Q: What does optB88-vdW//r²SCAN+rVV10 give for the reaction MoCl5 → MoCl5* (between the inhibitors) at a full inhibitor layer of acetylacetone (enol) (bound by Hacac → C5H7O2* + ½ H2; 2.5 per nm²) on bare ruthenium(0001) (1.57 nm² of surface per supercell) (remark: not checked against measurements; its electronic state is in doubt; the inhibitors move aside, over an unknown barrier)?
A: The energy of the adsorbed products relative to the separated reactants is -3.31 eV.

Task: estimate the r²SCAN+rVV10 result for the reaction MoO2Cl2 → MoO2Cl* + Cl* at a full inhibitor layer of pyrrole (bound by pyrrole → C4H4N* + ½ H2; 4.6 per nm²), less one molecule per cell, on bare molybdenum(110) (1.54 nm² of surface per supercell) (remark: not checked against measurements; the inhibitors move aside, over an unknown barrier).
Answer: energy of the adsorbed products relative to the separated reactants -2.47 eV